crystal; symmetry; functional; a [Å]; cell parameter along the c axis [Å]; mass per unit volume [g/cm3]; avg. NN distance r_NN [Å]; min. internuclear distance [Å]
tetragonal FeCo₅Ni₂; I4/mmm; r2SCAN; 3.483; 14.31; 8.948; 2.463; 2.463